Computed values

Crystal, Symmetry, experiment, Theory, Remark, Result
Ba3O5Sc2Te, #123, -, r2SCAN meta-GGA, or more, effective hole mass mh* along the direction of largest mass 50 m₀
germanium telluride, #62, "GeTe (R3m): hole mass = 0.3 m_e (2e+20 carriers per cm³, density-of-states)", r²SCAN+rVV10, -, effective hole mass mh* along the direction of largest mass 1.05 m₀; VB1–VB2 splitting at the VBM 0.45 eV; smallest splitting between the lowest and next conduction bands near the conduction band minimum 1.21 eV; minimum splitting between the top two valence bands near the VBM 0.24 eV; magnitude of the exchange splitting of the conduction band edge 0.00 eV; absolute VBM offset between spin channels 0.00 eV
B2O6Sn3, #167, -, r²SCAN+rVV10, -, effective hole mass mh* along the direction of largest mass 5.17 m₀; VB1–VB2 splitting at the VBM 0.00 eV; smallest splitting between the lowest and next conduction bands near the conduction band minimum 0.00 eV; minimum splitting between the top two valence bands near the VBM 0.00 eV; magnitude of the exchange splitting of the conduction band edge 0.00 eV; absolute VBM offset between spin channels 0.00 eV
nickel selenate, #63, -, r²SCAN+rVV10, -, effective hole mass mh* along the direction of largest mass 19.18 m₀; VB1–VB2 splitting at the VBM 0.37 eV; smallest splitting between the lowest and next conduction bands near the conduction band minimum 0.41 eV; minimum splitting between the top two valence bands near the VBM 0.25 eV
rhenium aluminum silicide ReAlSi, #129, -, r²SCAN+rVV10, or more, effective hole mass mh* along the direction of largest mass 50 m₀
wurtz-stannite CdCu2S4Si, -, -, r2SCAN meta-GGA, -, effective hole mass mh* along the direction of largest mass 2.72 m₀; VB1–VB2 splitting at the VBM 0.15 eV; minimum same-k energy spacing from the lowest conduction band to the next near the conduction band minimum 0.63 eV; minimum splitting between the top two valence bands near the VBM 0.08 eV
MgIn2Te4, I-4, -, r²SCAN+rVV10, -, effective hole mass mh* along the direction of largest mass 0.78 m₀; VB1–VB2 splitting at the VBM 0.00 eV; smallest splitting between the lowest and next conduction bands near the conduction band minimum 0.36 eV; minimum splitting between the top two valence bands near the VBM 0.00 eV; magnitude of the exchange splitting of the conduction band edge 0.00 eV; absolute VBM offset between spin channels 0.00 eV
ordered SnSe0.5S0.5, #26, -, r2SCAN meta-GGA, -, effective hole mass mh* along the direction of largest mass 1.34 m₀; VB1–VB2 splitting at the VBM 0.55 eV; smallest splitting between the lowest and next conduction bands near the conduction band minimum 0.60 eV; minimum splitting between the top two valence bands near the VBM 0.20 eV; r2SCAN mean in-plane electron effective mass me* 0.17 m₀
mercury scandium iodide HgScI5, #82, -, r²SCAN+rVV10, -, effective hole mass mh* along the direction of largest mass 1.10 m₀; VB1–VB2 splitting at the VBM 0.00 eV; smallest splitting between the lowest and next conduction bands near the conduction band minimum 0.58 eV; minimum splitting between the top two valence bands near the VBM 0.00 eV; maximum electron or hole effective mass over all directions 2.09 m₀; maximum DOS mass md* of the two carrier types 2.96 m₀
Cd2O4S2, #122, -, r2SCAN meta-GGA, -, effective hole mass mh* along the direction of largest mass 22.39 m₀; VB1–VB2 splitting at the VBM 0.00 eV; smallest splitting between the lowest and next conduction bands near the conduction band minimum 2.67 eV; minimum splitting between the top two valence bands near the VBM 0.00 eV
B3PS2, #160, -, "a calculation of effective masses (r²SCAN on HSE06's structure, without spin-orbit coupling)", -, effective hole mass mh* along the direction of largest mass 1.63 m₀; VB1–VB2 splitting at the VBM 0.09 eV; smallest splitting between the lowest and next conduction bands near the conduction band minimum 0.84 eV; minimum splitting between the top two valence bands near the VBM 0.00 eV; magnitude of the exchange splitting of the conduction band edge 0.00 eV; absolute VBM offset between spin channels 0.00 eV
lutetium indium gallium oxide LuInGa2O6, #2, -, r2SCAN meta-GGA, -, effective hole mass mh* along the direction of largest mass 14.98 m₀; VB1–VB2 splitting at the VBM 0.12 eV; smallest splitting between the lowest and next conduction bands near the conduction band minimum 3.12 eV; minimum splitting between the top two valence bands near the VBM 0.01 eV; magnitude of the exchange splitting of the conduction band edge 0.00 eV; absolute VBM offset between spin channels 0.00 eV
2H-LiNbS2, -, -, r2SCAN meta-GGA, -, effective hole mass mh* along the direction of largest mass 0.64 m₀; VB1–VB2 splitting at the VBM 0.97 eV; smallest splitting between the lowest and next conduction bands near the conduction band minimum 0.45 eV; minimum splitting between the top two valence bands near the VBM 0.64 eV; magnitude of the exchange splitting of the conduction band edge 0.00 eV; absolute VBM offset between spin channels 0.00 eV
CsSnI2Cl, Pnma, -, r²SCAN+rVV10, -, effective hole mass mh* along the direction of largest mass 0.25 m₀; VB1–VB2 splitting at the VBM 0.85 eV; smallest splitting between the lowest and next conduction bands near the conduction band minimum 0.04 eV; minimum splitting between the top two valence bands near the VBM 0.72 eV; magnitude of the exchange splitting of the conduction band edge 0.00 eV; absolute VBM offset between spin channels 0.00 eV
potassium tin antimonide KSnSb, #160, -, r²SCAN+rVV10, -, effective hole mass mh* along the direction of largest mass 1.45 m₀; VB1–VB2 splitting at the VBM 0.56 eV; smallest splitting between the lowest and next conduction bands near the conduction band minimum 1.13 eV; minimum splitting between the top two valence bands near the VBM 0.43 eV; mean effective mass m* of the heavier charge carrier 0.35 m₀; contrast in directionality between electrons and holes 24.7
ordered Mg0.5Zn0.5O, #26, -, r2SCAN meta-GGA, -, effective hole mass mh* along the direction of largest mass 18.869 m₀; VB1–VB2 splitting at the VBM 0.03 eV